First-principles data

Task: estimate the DFT (LDA) result for hexagonal C2 Ga1 Ta3 [P6$_3$/mmc].
Answer: theoretical band-gap energy 0.0 eV

Q: What does DFT-r2SCAN give for Ta2Co9Ni [P4/mmm]?
A: The theoretical band-gap energy is 0.0 eV.

Q: What does HISS give for orthorhombic Co4 Ge2 Si2 Ta3 [Immm] (on the lattice of Zr3Co4Ge2Si2)?
A: The theoretical band-gap energy is 0.0 eV.

Q: What does GW (G0W0 from HSE06) give for monoclinic Ca1 Co1 O8 S2 [C2/m] (-1% uniaxial strain along [100])?
A: The theoretical band-gap energy is 7.7 eV.

Q: What does DFT-r2SCAN give for trigonal Ag1 Co4 Ni3 [P3m1] (-0.75% biaxial strain in the (0001) plane)?
A: The theoretical band-gap energy is 0.0 eV.

Task: estimate the DFT (LDA) result for tetragonal carbon tetrachloride (CCl$_4$) [I$\bar{4}$2m].
Answer: theoretical band-gap energy 3.6 eV

Task: estimate the DFT-HSE06 result for trigonal Al2 C2 Cr1 Ta3 [P3m1] (+1% biaxial strain in the (0001) plane).
Answer: theoretical band-gap energy 0.0 eV

Q: What does MS1 give for CoSb2-type iridium pernitride?
A: The theoretical band-gap energy is 0.5 eV.

Task: estimate the DFT-HSE06 result for orthorhombic Cu1 O3 Sc1 [Pbcm] (on the lattice of YCuO3).
Answer: theoretical band-gap energy 2.2 eV

Task: estimate the LC-ωPBE result for K2NiF4-type calcium orthogermanate (+1.5% uniaxial strain along [110]).
Answer: theoretical band-gap energy 10.6 eV

Task: estimate the DFT (LDA) result for monoclinic indium disilicate (In$_2$Si$_2$O$_7$) [C2/m] (-1.5% biaxial strain in the (010) plane).
Answer: theoretical band-gap energy 2.8 eV

Q: What does BEEF-vdW give for tetragonal Co3 Fe7 Ni3 Pd1 [P4mm]?
A: The theoretical band-gap energy is 0.0 eV.

Q: What does r2SCAN+D3(BJ) give for trigonal S4 Te2 Ti2 V1 [P3m1]?
A: The theoretical band-gap energy is 0.0 eV.

Task: estimate the DFT-HSE06 result for rhombohedral Cu3 K2 P2 Rb1 [R$\bar{3}$m].
Answer: theoretical band-gap energy 2.1 eV

Task: estimate the AM05 result for cubic Fe3 Pt1 [Pm$\bar{3}$n] (spins up-up-down).
Answer: theoretical band-gap energy 0.0 eV

Q: What does r2SCAN+D3(BJ) give for trigonal Re2 S5 Sn1 Te1 [P3m1]?
A: The theoretical band-gap energy is 0.0 eV.